First-principles data

Task: estimate the r²SCAN + SOC result for electrons in the conduction band of BiMg₂ScO₆ in R3, #146.
Answer: Seebeck coefficient (1e+18 cm⁻³ doping, 600 K) -526 μV K⁻¹, Seebeck coefficient (1e+19 cm⁻³ doping, 600 K) -330 μV K⁻¹, Seebeck coefficient (1e+20 cm⁻³ doping, 600 K) -154 μV K⁻¹ and Seebeck coefficient (1e+21 cm⁻³ doping, 600 K) -72 μV K⁻¹

Task: estimate the HSE06 + SOC result for electrons in the conduction band of SrNb₂V₂O₁₁ in Cm, #8.
Answer: max. power factor/τ (Seebeck magnitude ≥ 100 μV/K, T = 300 K) 7.4 ×10¹⁰ W/(m K² s)